DFT results

Hg₂SeTe in No. 160 | PBE+D3(BJ) | cell volume per atom: 32.3 Å3/atom